Calculated properties

Ru2Rh3Pt4 (C2/m), (100) surface, 5.5 Å film
functional: optB88-vdW
work function: 4.9 eV

MoNiB2 (P21/m), (110) surface, 11.6 Å film
functional: DFT-LDA
work function: 5.2 eV